Computed values

BaAgP in P213 was studied in HSE06 hybrid DFT, where its calculated band gap equals 1.46 eV. Within HSE06 hybrid DFT, Ag2PbMnF8 in P2/m is found to have a calculated band gap of 2.21 eV.